Calculated properties

compound	system	method	remark	result
bare Co(0001) slab	C atom (in CH2O; bonded to 2 H and O, and to Co of the surface) of the adsorbed product of the step OMe* → H2C=O* + H* (earlier: OMe is adsorbed alone), coverage 1.19 per nm²	PBEsol ΔSCF on r2SCAN+rVV10 geometries	the product may have lower forms	C 1s core-level binding energy relative to EF (calibrated against one experimental peak) 284.69 eV
bare (100) face of MgO	C atom (bonded to 2 F and C) of intact adsorbed hexafluorobutadiene, coverage 0.71 per nm²	HSE06 ΔSCF on r2SCAN+rVV10 geometries	its lab check passed, but had no case like this; at best metastable, as a reacted form is lower; less sure, as electrons probably drifted into a level that the hole pulls down	EB(C 1s) (adsorbate-free surface E_vac = 0, calibrated to one experimental line) 294.14 eV